Computed values

We ran r²SCAN+rVV10 shifted to the HSE06 gap on C₄H₅IN₄O₂ in P-1, triclinic and found that its refractive index at 589 nm (at 30° from a) is 1.58, its refractive index at 589 nm (at 55° from c) is 1.96 and its refractive index at 589 nm (at 8° from b) is 2.12.